Computed values

Crystal	Symmetry	System	Theory	Binding energy E_b of the Cu–vacancy pair [eV]
Ti₄C₃	C2/m	Cu in dilute solid solution	r2SCAN	0.15